Calculated properties

(101)-oriented alpha-cristobalite SiO2 with 4.9 Q3 Si-OH surface sites per nm², band of the O-H stretch of hydrogen-bonded OH bonded to Hf and Si (one mode per cell) at the reacting site after the step O-H* + HfI4 → O-HfI3* + HI, 1.6 nm² cell by r2SCAN+rVV10 (remark: the product may have lower forms) => d_avg of the bonds involved in the stretching mode 0.980 Å, interatomic force constant along the bond axis, from the Cartesian Hessian 41.9 eV/Å², H-bond contact distance between H and O 2.10 Å